* InAl5N5As (P3m1), Si substituting for N (site 1 of 5), 1 in 15: DFT-r2SCAN substitutional energy 4.56 eV
* Mg2HfGa5 (I4/mmm), (100) surface, 10.0 Å film: DFT-PBEsol calculated Eg 0.00 eV
* (010)-oriented HPbOI surface (Pnma, No. 62), 10.4 Å thick film: rMS-RPBEl (remark: doubtful: it includes the strain energy of another functional's geometry) surface energy γ 0.11 J/m²
* LaAu9Zn3 (P-1, No. 2), neutral La on the Au site (La(Au)) (12-fold site), relative to the pure elements, supercell of 26 atoms: PET-OMAD-S (machine-learned potential) defect formation enthalpy ΔHf -0.53 eV
* (010)-oriented Sr2AlGeAs surface (P21/m, No. 11), 12.8 Å thick film: PET-OMat-S (machine-learned potential) surface energy γ 0.69 J/m²
* (010)-oriented Rb2CuTaSe4 surface (Fddd, No. 70), 17.3 Å thick film: DFT-HSE06 ionization energy 5.02 eV
* HfTa2MoC4 (I-4m2), neutral Hf vacancy, 32-atom cell: DFT-r2SCAN mean outward NN displacement Δr around the defect -0.034 Å, largest displacement of a host atom 0.226 Å
* (110)-oriented Pt2PdCu3 surface (P4/mmm, No. 123), 7.7 Å thick film: DFT-PBEsol (remark: doubtful) density of states within about 0.2 eV of the Fermi energy 1.097 states/eV per atom